DFT results

MACE-MPA-0 (machine-learned potential) predicts that Hf2Rh2GaAl (space group P-6m2) has a volume of 16.8 Å³ per atom.